Formula & Case & Functional & Remark & Result \\
\hline
CsCl-type RuAl(110) with 8.0 N atoms/nm², randomly deposited and annealed & averaged over 2 configurations, surface cell area 101 Å² & LAK + Boltzmann transport & the same calculation in r2SCAN missed its lab check on pure metals & diffuseness 1 - p of electron scattering (share of drift momentum lost, 0 if specular) 0.753; added resistivity times thickness per surface of a thick film (averaged over current directions) 8.24 μΩ cm nm; added resistivity times thickness per surface of a thick film (current along [001]) 4.25 μΩ cm nm; added resistivity times thickness per surface of a thick film (current along [1-10]) 12.25 μΩ cm nm \\
flat (110) face of ScAl in the CsCl structure, with no adatoms or overlayer & primitive surface unit cell & LAK + Boltzmann transport & the same calculation in r2SCAN missed its lab check on pure metals; the bare face reconstructs in a wider cell & diffuseness 1 - p of electron scattering (share of drift momentum lost, 0 if specular) 0.028; added resistivity times thickness per surface of a thick film (averaged over current directions) 1.06 μΩ cm nm; added resistivity times thickness per surface of a thick film (current along [001]) 0.17 μΩ cm nm; added resistivity times thickness per surface of a thick film (current along [1-10]) 1.96 μΩ cm nm; diffuseness 1 - p of electron scattering (share of drift momentum lost, 0 if specular) (before relaxation) 0.031; added resistivity times thickness per surface of a thick film (if it were fully diffuse) 38.45 μΩ cm nm \\
CsCl-type NiAl(110) with one surface Al vacancy per cell & A = 93 Å² per surface cell & PBEsol + Boltzmann transport & the same calculation in r2SCAN missed its lab check on pure metals & diffuseness 1 - p of electron scattering (share of drift momentum lost, 0 if specular) 0.483; added resistivity times thickness per surface of a thick film (averaged over current directions) 6.65 μΩ cm nm; added resistivity times thickness per surface of a thick film (current along [001]) 5.30 μΩ cm nm; added resistivity times thickness per surface of a thick film (current along [1-10]) 8.00 μΩ cm nm; diffuse-scattering cross-section per defect 27.0 Å²; rise in resistivity times thickness over the clean surface's, scaled to one defect per nm² 3.71 μΩ cm nm \\
C54 TiSi2(001) roughened by a half-monolayer strip of its own atoms between two straight steps & steps about 12.4 Å apart, 118 Å² surface cell, with a the shortest axis and c the longest & PBEsol + Boltzmann transport & the same calculation in r2SCAN missed its lab check on pure metals; the bare face reconstructs in this cell & diffuseness 1 - p of electron scattering (share of drift momentum lost, 0 if specular) 0.701; added resistivity times thickness per surface of a thick film (averaged over current directions) 11.56 μΩ cm nm; added resistivity times thickness per surface of a thick film (current along [1-10], parallel to the steps) 9.48 μΩ cm nm; added resistivity times thickness per surface of a thick film (current perpendicular to [1-10], across the steps) 13.64 μΩ cm nm \\
bcc W(110) slab with one Si adsorbate atom per surface supercell & A = 114 Å² per surface cell & PBEsol + Boltzmann transport & the same calculation in r2SCAN missed its lab check & diffuseness 1 - p of electron scattering (share of drift momentum lost, 0 if specular) 0.305; added resistivity times thickness per surface of a thick film (averaged over current directions) 4.09 μΩ cm nm; added resistivity times thickness per surface of a thick film (current along [001]) 5.06 μΩ cm nm; added resistivity times thickness per surface of a thick film (current along [1-10]) 3.12 μΩ cm nm; diffuse-scattering cross-section per defect 27.8 Å²; rise in resistivity times thickness over the clean surface's, scaled to one defect per nm² 3.74 μΩ cm nm \\
hcp Ru(10-10) with an ordered adlayer of one O atom per primitive surface cell & cut with its top layer 0.78 Å above the next, primitive surface cell & r2SCAN + Boltzmann transport & this method missed its lab check; the layer's order was imposed; the layer has no moiré or disorder to scatter from & diffuseness 1 - p of electron scattering (share of drift momentum lost, 0 if specular) 0.462; added resistivity times thickness per surface of a thick film (averaged over current directions) 3.12 μΩ cm nm; added resistivity times thickness per surface of a thick film (current along [1-210]) 3.54 μΩ cm nm; added resistivity times thickness per surface of a thick film (current along [0001]) 2.70 μΩ cm nm \\
Ta adatom on fcc Ir(100), one per surface cell & A = 118 Å² per surface cell & PBEsol + SOC + Boltzmann transport & the same calculation in r2SCAN missed its lab check & diffuseness 1 - p of electron scattering (share of drift momentum lost, 0 if specular) 0.476; added resistivity times thickness per surface of a thick film 3.66 μΩ cm nm; diffuse-scattering cross-section per defect 24.4 Å²; rise in resistivity times thickness over the clean surface's, scaled to one defect per nm² 1.88 μΩ cm nm \\
Pd/Si-terminated Fe2P-type Pd2Si(0001) roughened by a half-monolayer strip of its own atoms between two straight steps & cut with its top layer 1.75 Å above the next (Pd/Si) layer, termination variant 1, steps about 11.2 Å apart, 145 Å² surface cell & PBEsol + Boltzmann transport & the same calculation in r2SCAN missed its lab check on pure metals & diffuseness 1 - p of electron scattering (share of drift momentum lost, 0 if specular) 0.573; added resistivity times thickness per surface of a thick film (averaged over current directions) 29.70 μΩ cm nm; added resistivity times thickness per surface of a thick film (current along [11-20], parallel to the steps) 20.20 μΩ cm nm; added resistivity times thickness per surface of a thick film (current along [1-100], across the steps) 39.08 μΩ cm nm \\
CsCl-structured IrAl(110) with 1 N adatom/cell & A = 101 Å² per surface cell & PBEsol + SOC + Boltzmann transport & the same calculation in r2SCAN missed its lab check on pure metals; a wider cell would probably scatter more & diffuseness 1 - p of electron scattering (share of drift momentum lost, 0 if specular) 0.315; added resistivity times thickness per surface of a thick film (averaged over current directions) 13.68 μΩ cm nm; added resistivity times thickness per surface of a thick film (current along [001]) 8.82 μΩ cm nm; added resistivity times thickness per surface of a thick film (current along [1-10]) 18.39 μΩ cm nm; diffuse-scattering cross-section per defect 12.3 Å²; rise in resistivity times thickness over the clean surface's, scaled to one defect per nm² 5.34 μΩ cm nm \\
CsCl-structured RhAl(110) with 1 C adatom/cell & A = 100 Å² per surface cell & LAK + Boltzmann transport & the same calculation in r2SCAN missed its lab check on pure metals; a wider cell would probably scatter more & diffuseness 1 - p of electron scattering (share of drift momentum lost, 0 if specular) 0.411; added resistivity times thickness per surface of a thick film (averaged over current directions) 12.04 μΩ cm nm; added resistivity times thickness per surface of a thick film (current along [001]) 12.29 μΩ cm nm; added resistivity times thickness per surface of a thick film (current along [1-10]) 12.11 μΩ cm nm; diffuse-scattering cross-section per defect 31.3 Å²; rise in resistivity times thickness over the clean surface's, scaled to one defect per nm² 9.16 μΩ cm nm \\
thin melt-and-quench TaN overlayer on the (110) surface of CsCl-type RuAl & surface cell of 101 Å², layer of 44 atoms/nm², ensemble average over 2 samples & LAK + Boltzmann transport & the same calculation in r2SCAN missed its lab check on pure metals; a learned potential made the layer & diffuseness 1 - p of electron scattering (share of drift momentum lost, 0 if specular) 0.661; added resistivity times thickness per surface of a thick film (averaged over current directions) 7.23 μΩ cm nm; added resistivity times thickness per surface of a thick film (current along [001]) 3.23 μΩ cm nm; added resistivity times thickness per surface of a thick film (current along [1-10]) 11.24 μΩ cm nm \\
fcc Cu(100) with one adsorbed N atom per cell & 102 Å² surface cell & PBEsol + Boltzmann transport & the same calculation in r2SCAN missed its lab check & diffuseness 1 - p of electron scattering (share of drift momentum lost, 0 if specular) 0.601; added resistivity times thickness per surface of a thick film 6.89 μΩ cm nm; diffuse-scattering cross-section per defect 60.8 Å²; rise in resistivity times thickness over the clean surface's, scaled to one defect per nm² 6.97 μΩ cm nm \\
CsCl-type OsAl(110) roughened by a half-monolayer strip of its own atoms between two straight steps & terrace width of about 12.7 Å, 76 Å² surface unit cell & PBEsol + SOC + Boltzmann transport & the same calculation in r2SCAN missed its lab check on pure metals; the bare face reconstructs in a wider cell & diffuseness 1 - p of electron scattering (share of drift momentum lost, 0 if specular) 0.602; added resistivity times thickness per surface of a thick film (averaged over current directions) 7.00 μΩ cm nm; added resistivity times thickness per surface of a thick film (current along [001], parallel to the steps) 2.61 μΩ cm nm; added resistivity times thickness per surface of a thick film (current along [1-10], across the steps) 11.31 μΩ cm nm \\
bcc Mo(100) slab with one H adsorbate atom per surface supercell & A = 159 Å² per surface cell & LAK + Boltzmann transport & the same calculation in r2SCAN missed its lab check; the bare face reconstructs in this cell & diffuseness 1 - p of electron scattering (share of drift momentum lost, 0 if specular) 0.676; added resistivity times thickness per surface of a thick film 9.09 μΩ cm nm; diffuse-scattering cross-section per defect 7.0 Å²; rise in resistivity times thickness over the clean surface's, scaled to one defect per nm² 0.94 μΩ cm nm \\
fcc Rh(111) with 8.0 H atoms per nm², deposited at random and annealed & mean of 2 samples, 100 Å² surface cell & PBEsol + Boltzmann transport & the same calculation in r2SCAN missed its lab check & diffuseness 1 - p of electron scattering (share of drift momentum lost, 0 if specular) 0.670; added resistivity times thickness per surface of a thick film 3.50 μΩ cm nm \\
MnP-structured RhSi(010) with 1 H adatom/cell & A = 142 Å² per surface cell & PBEsol + Boltzmann transport & the same calculation in r2SCAN missed its lab check on pure metals & diffuseness 1 - p of electron scattering (share of drift momentum lost, 0 if specular) 0.776; added resistivity times thickness per surface of a thick film (averaged over current directions) 148.77 μΩ cm nm; added resistivity times thickness per surface of a thick film (current along [100]) 246.25 μΩ cm nm; added resistivity times thickness per surface of a thick film (current along [001]) 51.29 μΩ cm nm; diffuse-scattering cross-section per defect 6.1 Å²; rise in resistivity times thickness over the clean surface's, scaled to one defect per nm² 11.75 μΩ cm nm \\
I4/mmm Pt2Si(112) with 14.6 O atoms per nm², deposited at random and annealed & averaged over 2 configurations, surface cell area 137 Å² & PBEsol + Boltzmann transport & the same calculation in r2SCAN missed its lab check on pure metals & diffuseness 1 - p of electron scattering (share of drift momentum lost, 0 if specular) 0.869; added resistivity times thickness per surface of a thick film (averaged over current directions) 26.24 μΩ cm nm; added resistivity times thickness per surface of a thick film (current along [11-1]) 24.01 μΩ cm nm; added resistivity times thickness per surface of a thick film (current along [1-10]) 28.39 μΩ cm nm \\
bcc W(100) with a thin TiN capping layer made by melt-quenching & surface cell of 161 Å², layer of 44 atoms/nm², ensemble average over 2 samples & r2SCAN + Boltzmann transport & this method missed its lab check; a learned potential made the layer; the bare face reconstructs in this cell; so thin a layer can crystallize, which makes the result depend on the cell; a lower electronic state was found but not used & diffuseness 1 - p of electron scattering (share of drift momentum lost, 0 if specular) 0.751; added resistivity times thickness per surface of a thick film 14.60 μΩ cm nm \\
Al-terminated D022 Al3Nb(001) with a flat, clean surface & primitive surface unit cell & r2SCAN + Boltzmann transport & this method missed its lab check on pure metals & diffuseness 1 - p of electron scattering (share of drift momentum lost, 0 if specular) 0.018; added resistivity times thickness per surface of a thick film 2.19 μΩ cm nm; diffuseness 1 - p of electron scattering (share of drift momentum lost, 0 if specular) (before relaxation) 0.020; added resistivity times thickness per surface of a thick film (if it were fully diffuse) 123.21 μΩ cm nm \\
fluorite CoSi2(110) under a thin melt-quenched Al2O3 layer & surface cell of 120 Å², layer of 50 atoms/nm², ensemble average over 2 samples & LAK + Boltzmann transport & the same calculation in r2SCAN missed its lab check on pure metals; a learned potential made the layer; the bare face reconstructs in this cell & diffuseness 1 - p of electron scattering (share of drift momentum lost, 0 if specular) 0.792; added resistivity times thickness per surface of a thick film (averaged over current directions) 13.92 μΩ cm nm; added resistivity times thickness per surface of a thick film (current along [1-10]) 14.80 μΩ cm nm; added resistivity times thickness per surface of a thick film (current along [001]) 13.05 μΩ cm nm \\
clean Si-terminated MoSi2(001) surface (C11b) & surface termination: first layer 1.33 Å above second layer ((Si)), primitive in-plane cell & LAK + Boltzmann transport & the same calculation in r2SCAN missed its lab check on pure metals & diffuseness 1 - p of electron scattering (share of drift momentum lost, 0 if specular) 0.002; added resistivity times thickness per surface of a thick film 0.15 μΩ cm nm; diffuseness 1 - p of electron scattering (share of drift momentum lost, 0 if specular) (before relaxation) 0.002; added resistivity times thickness per surface of a thick film (if it were fully diffuse) 67.60 μΩ cm nm \\
thin melt-and-quench TiN overlayer on the (110) surface of CsCl-type OsAl & surface cell of 102 Å², layer of 43 atoms/nm², ensemble average over 2 samples & PBEsol + Boltzmann transport & the same calculation in r2SCAN missed its lab check on pure metals; a learned potential made the layer; the bare face reconstructs in this cell; so thin a layer can crystallize, which makes the result depend on the cell & diffuseness 1 - p of electron scattering (share of drift momentum lost, 0 if specular) 0.627; added resistivity times thickness per surface of a thick film (averaged over current directions) 6.80 μΩ cm nm; added resistivity times thickness per surface of a thick film (current along [001]) 2.55 μΩ cm nm; added resistivity times thickness per surface of a thick film (current along [1-10]) 11.09 μΩ cm nm \\
D513 Ni2Al3(11-20) with one adsorbed C atom per cell & A = 135 Å² per surface cell & LAK + Boltzmann transport & the same calculation in r2SCAN missed its lab check on pure metals & diffuseness 1 - p of electron scattering (share of drift momentum lost, 0 if specular) 0.526; added resistivity times thickness per surface of a thick film (averaged over current directions) 16.63 μΩ cm nm; added resistivity times thickness per surface of a thick film (current along [0001]) 19.61 μΩ cm nm; added resistivity times thickness per surface of a thick film (current along [1-100]) 13.66 μΩ cm nm; diffuse-scattering cross-section per defect 61.8 Å²; rise in resistivity times thickness over the clean surface's, scaled to one defect per nm² 19.52 μΩ cm nm \\
Ca-terminated CrB-type CaSi(010) with a flat, clean surface & cut with its top layer 0.75 Å above the next (Si) layer, primitive surface cell & r2SCAN + Boltzmann transport & this method missed its lab check on pure metals & diffuseness 1 - p of electron scattering (share of drift momentum lost, 0 if specular) 0.023; added resistivity times thickness per surface of a thick film (averaged over current directions) 0.73 μΩ cm nm; added resistivity times thickness per surface of a thick film (current along [001]) 0.97 μΩ cm nm; added resistivity times thickness per surface of a thick film (current along [100]) 0.48 μΩ cm nm; diffuseness 1 - p of electron scattering (share of drift momentum lost, 0 if specular) (before relaxation) 0.025; added resistivity times thickness per surface of a thick film (if it were fully diffuse) 31.55 μΩ cm nm \\